Task: estimate the DFT (r2SCAN) result for a Cd_Hf center (14-fold site) in AlHf3N [Cmcm] (substitution level 1/18).
Answer: density of states within about 0.4 eV of the Fermi level 0.476 states/eV per atom

Task: estimate the DFT (r2SCAN) result for a neutral v_Ba center in MoTiBa2O6 [I4/mmm] (30 atoms per supercell, pure elements as reference).
Answer: formation energy 4.73 eV

Q: What does DFT (r2SCAN) give for a neutral v_N center (site 5 of 6) in Ti2HfCr3N6 [P3m1] (48-atom host supercell)?
A: The mean outward shift of the defect site's first shell of neighbours is 0.075 Å and the largest shift of a host atom is 0.077 Å.

Task: estimate the HISS result for a neutral F_i center in GaSnCsF6 [P1] (27-atom host supercell).
Answer: computed gap between filled and empty levels 2.215 eV and net spin moment of the cell 1 μB

Q: What does r2SCAN+SOC give for a neutral Au_Sn center in Sn2In4Au3 [P-3m1] (36 atoms per supercell, pure elements as reference) (remark: doubtful: it includes the strain energy of another functional's geometry)?
A: The formation energy is 0.00 eV.

Task: estimate the TM result for a Ni_In center in body-centered tetragonal In (substitution level 1/32).
Answer: density of states within about 0.4 eV of the Fermi level 0.462 states/eV per atom

Task: estimate the DFT (r2SCAN) result for Zr substituting for Y in Y2Pt3Cu [P63/mmc] (1 in 12).
Answer: substitution energy 0.89 eV

Q: What does revTPSS give for Sb substituting for Te in YSiTe3 [P-31m] (1 in 18)?
A: The net spin moment of the cell is 1 μB and the largest spin moment on one atom is 0.234 μB.

Task: estimate the DFT (PBEsol) result for the (110) surface of ScIrGa2 [Cmcm] (7.7 Å film).
Answer: work function 3.60 eV

Q: What does PBEsol+DMFT give for a Cu_Mn center (next to 8 Mn) in Mn3Si [Fm-3m] (substitution level 1/24)?
A: The largest lasting moment of a d shell in the paramagnet is 2.927 μB and the largest instantaneous moment of a d shell is 3.232 μB.

Q: What does DFT (r2SCAN) give for PtNi2 [Cmcm]?
A: The net magnetic moment is 0.66 μB per atom.

Task: estimate the DFT (r2SCAN) result for the (110) face of monoclinic HfO2 [P21/c] (7.2 Å thick layer).
Answer: electron affinity 1.79 eV
In experiments on HfO2 (phase not stated), the electron affinity is 2.7 eV.

Q: What does PBEsol+DMFT give for Fe4PtPd [P2/m]?
A: The largest lasting moment of a d shell in the paramagnet is 2.232 μB and the largest instantaneous moment of a d shell is 2.619 μB.

Task: estimate the PET-OMat-S (machine-learned potential) result for the (010) surface of HfZr2MoC4 [C2/m] (6.4 Å film).
Answer: surface energy 2.66 J/m²

Task: estimate the DFT (r2SCAN) result for the (100) face of GaCu2Ca2 [C2/c] (13.7 Å thick layer).
Answer: work function 2.53 eV

Task: estimate the DFT (PBEsol) result for GaIn2AgSc4 [R-3m].
Answer: lowest optical phonon at the zone centre (negative if imaginary) 62.77 cm⁻¹

Task: estimate the DFT (PBEsol) result for the (100) face of ordered Cd0.8Zn0.2S [Imm2] (4.0 Å thick layer).
Answer: electron affinity 3.79 eV

Task: estimate the hybrid DFT (HSE06) result for a Se_Bi center in Bi2Ca4O [I4/mmm] (substitution level 1/10) (remark: doubtful).
Answer: substitution energy -0.49 eV

Task: estimate the PET-OMat-S (machine-learned potential) result for Pt2CoRh [R-3m].
Answer: elastic constant C44 86.53 GPa, Poisson's ratio (Hill average) 0.296, longitudinal speed of sound in a polycrystal 4.623 km/s, transverse speed of sound in a polycrystal 2.490 km/s and elastic Debye temperature 341.7 K

Task: estimate the MS-B86bl result for the (110) surface of RhCoAl2 [Fm-3m] (4.1 Å film) (remark: doubtful: it includes the strain energy of another functional's geometry).
Answer: surface energy 2.33 J/m²

Task: estimate the AM05 result for a neutral He_i center in CdCaRb2F6 [Fm-3m] (40 atoms per supercell, pure elements as reference) (remark: doubtful: it includes the strain energy of another functional's geometry).
Answer: formation energy 0.58 eV

Task: estimate the r2SCAN+rVV10 result for a sheet of Fe3GeTe2 [P63/mmc] (2 layers).
Answer: cleavage energy 0.43 J/m²

Task: estimate the hybrid DFT (HSE06) result for Cd substituting for In in HfAu2In [Fm-3m] (1 in 8) (remark: doubtful).
Answer: substitution energy -0.22 eV

Q: What does DFT (r2SCAN) give for the (10-10) surface of MgFe2 [P63/mmc] (12.4 Å film)?
A: The work function is 3.84 eV.